r²SCAN+rVV10 gives the etch step (*O)3Si(OH) + H2O(g) → (*O)2Si(OH)2 + *OH (H2O breaking the Si-O back bond) on SiO₂ (amorphous, free surface OH: 1.4 nm⁻²) (scission of the 1.66 Å bond at the Si with starting Si-O bonds of 1.62, 1.63, 1.65 and 1.66 Å, in-plane cell area 1.45 nm²) (remark: one patch of a glass that a learned potential made; one site of one small amorphous model; the surface is metastable, as it has a lower form) an energy of the highest occupied state of the initial slab, referenced to vacuum of -8.00 eV, a LUMO level of the slab before the etch step (E_vac = 0) of -2.21 eV and a change in outward dipole moment per cell from the initial surface to the adsorbed products of 0.01 e Å.

r²SCAN+rVV10 gives the etch step F2(g) → F (on the site's own Si and its neighbour Si) + F (on the site's own Si), with the surface's Si-Si parted (the first reaction of F2 near the Si-Si back bond of (*Si)(*SiF)SiF2; once the site has reacted with 1 F2) on Si(110) with a single fluorine atom chemisorbed on each first-layer silicon atom (in-plane cell area of 1.25 nm²) (remark: its k-points omit Γ, so the gap may be too wide) an energy of the highest occupied state of the initial slab, referenced to vacuum of -7.08 eV and a LUMO level of the slab before the etch step (E_vac = 0) of -5.07 eV.

r²SCAN+rVV10 predicts that the etch step (*N)2SiF2 + H(g) → (*N)SiHF2 + *N• (H• breaking the Si-N back bond, from the Si side; once the site has reacted with 1 HF) on amorphous Si3N4 with 4.3 F and 4.3 NH per nm² (at a site with one Si that starts bonded to F at 1.58, F at 1.58, N at 1.72 and N at 1.74 Å, whose 1.74 Å bond breaks, 1.16 nm² cell) (remark: its edge-sharing tetrahedra may be unusually reactive; one patch of a glass that a learned potential made; one site of one small amorphous model; the surface is metastable, as it has a lower form) has an E_HOMO of the reacted slab (E_vac = 0, any gas product removed) of -6.31 eV, an E_LUMO of the reacted slab (E_vac = 0, any gas product removed) of -5.60 eV and a Δμ_⊥ per cell (outward positive, post-step minus pre-step surface, any gas product gone) of -0.03 e Å.

r²SCAN+rVV10 predicts that the etch step *AlCl + HCl(g) → *AlCl-Cl + H (on 1 Cl) (HCl splitting its H-Cl bond; once the site has reacted with 1 HCl) on bare amorphous Al2O3 (at a site with one Al that starts bonded to O at 1.71, O at 1.79, O at 1.82 and Cl at 2.11 Å, 1.11 nm² cell) (remark: one patch of a glass that a learned potential made) has an energy of the highest occupied state of the initial slab, referenced to vacuum of -7.49 eV, a LUMO level of the slab before the etch step (E_vac = 0) of -3.10 eV and an outward dipole moment of the cell at the TS relative to the unreacted surface of 0.11 e Å.